ωB97X-D3(BJ) run on gas-phase oxidative addition Ru(CH3)Cp(CO) + GeH4 → RuH(GeH3)(CH3)Cp(CO) finished: Hirshfeld charge on Ru in the product = 0.30 e
ωB97X-D3(BJ) run on the gas-phase insertion RuCl4 + SiF2 → Ru(SiClF2)Cl3 finished: Hirshfeld charge on Ru in the product = 0.37 e, Hirshfeld charge on Si in the product = 0.34 e